Calculated properties

We ran DFT (r2SCAN) on the V-W-Al compound V4W2Al3 (space group P-1) and found that its stiffness matrix element C44 is 107 GPa, its stiffness matrix element C55 is 87.2 GPa, its stiffness matrix element C66 is 69.9 GPa, its stiffness matrix element C14 is -2.1 GPa, its stiffness matrix element C15 is -9.3 GPa and its stiffness matrix element C16 is 3.3 GPa.